First-principles data

* rhombohedral DyOF, at 600 K: r²SCAN lattice contribution to the thermal conductivity 3.5 W m⁻¹ K⁻¹, lattice thermal conductivity κl in the absence of isotopic disorder 3.5 W m⁻¹ K⁻¹, lattice thermal conductivity at a crystallite size of 100 nm 2.8 W m⁻¹ K⁻¹, phonon thermal diffusivity 1.1 mm²/s, heat capacity at constant volume (Cv) 3.03 MJ/(m³ K), mode-heat-capacity-weighted average anharmonic linewidth as a percentage of frequency 6.0
* Cd3Te2Se in Cc, at 300 K: r2SCAN+rVV10 lattice thermal conductivity along the a axis 3.6 W m⁻¹ K⁻¹, b-direction phonon thermal conductivity kph 3.1 W m⁻¹ K⁻¹, lattice thermal conductivity along the c axis 3.6 W m⁻¹ K⁻¹